crystal, space group, system, functional, result
orthorhombic SnIn3Au2Pd2, #38, "ε_[001] = +1.2%, uniaxial", MACE-MPA-0 (machine-learned potential), strain energy per atom 0.523 meV atom⁻¹; uniaxial stress (tension positive) 0.680 GPa
tetragonal ordered Hf0.2Ti0.8N, #87, -3% (100) biaxial strain, PET-OMat-S (machine-learned potential), strain energy per atom 34.58 meV atom⁻¹; mean in-plane stress σ∥ (positive = tensile) -19.52 GPa
bismuthinite (Bi2S3), Pnma, +2.4% biaxial strain in the (001) plane, PBE+D3(BJ), strain energy per atom 6.182 meV atom⁻¹; mean in-plane stress σ∥ (positive = tensile) 1.724 GPa
orthorhombic NiCoMn2, #47, +1% (001) biaxial strain, MEAM (force field), strain energy per atom 1.904 meV atom⁻¹; mean in-plane stress σ∥ (positive = tensile) 2.633 GPa
WS2, -, "sheet, in-plane εxx = εyy = +2%", DFT (r2SCAN), strain energy per atom 12.92 meV atom⁻¹; mean in-plane 2D stress (positive = tensile) 3.562 N/m
trigonal ZnMg2O3, #164, -0.75% (0001) biaxial strain, rigid-ion Morse (force field), strain energy per atom 1.214 meV atom⁻¹; mean in-plane stress σ∥ (positive = tensile) -2.801 GPa
tetragonal ordered ZnS0.5Se0.5, #115, -1.5% (110) biaxial strain, Stillinger-Weber (force field), strain energy per atom 3.827 meV atom⁻¹; mean in-plane stress σ∥ (positive = tensile) -1.921 GPa
PbO, Pmn21, -0.8% biaxial strain in the (010) plane, rev-vdW-DF2, strain energy per atom 0.767 meV atom⁻¹; mean in-plane stress σ∥ (positive = tensile) -0.599 GPa
trigonal ordered AlTe0.25Se0.25S0.5, #156, "ε_[11-20] = +1%, uniaxial", MACE-MPA-0+D3(BJ) (machine-learned potential), strain energy per atom 0.404 meV atom⁻¹; uniaxial stress (tension positive) 0.510 GPa
Ta6Mo, C2/m, +2% uniaxial strain along [010], EAM (force field), strain energy per atom 3.225 meV atom⁻¹; uniaxial stress (tension positive) 2.966 GPa
rhombohedral TiNaNBr, #160, +1% (11-20) biaxial strain, CHGNet 0.3.0 (machine-learned potential), strain energy per atom 0.678 meV atom⁻¹; mean in-plane stress σ∥ (positive = tensile) 0.910 GPa
MoRu, P-6m2, -2.4% biaxial strain in the (0001) plane, MACE-MPA-0 (machine-learned potential), strain energy per atom 24.22 meV atom⁻¹; mean in-plane stress σ∥ (positive = tensile) -11.68 GPa
MoTe2, -, "sheet, +1% biaxial strain in its plane", DFT-LDA, strain energy per atom 2.111 meV atom⁻¹; mean in-plane 2D stress (positive = tensile) 1.132 N/m
rhombohedral ordered BeIr2Ga0.5Al0.5, #166, +0.8% (0001) biaxial strain, PET-OMat-S (machine-learned potential), strain energy per atom 1.906 meV atom⁻¹; mean in-plane stress σ∥ (positive = tensile) 3.000 GPa
zinc-blende BiGa, -, "ε_[001] = -1.6%, uniaxial", PBEsol+D3(BJ), strain energy per atom 0.942 meV atom⁻¹; uniaxial stress (tension positive) -0.597 GPa
orthorhombic ZnPtIn, #74, "ε_[001] = -1.2%, uniaxial", PET-OMat-S (machine-learned potential), strain energy per atom 0.967 meV atom⁻¹; uniaxial stress (tension positive) -1.319 GPa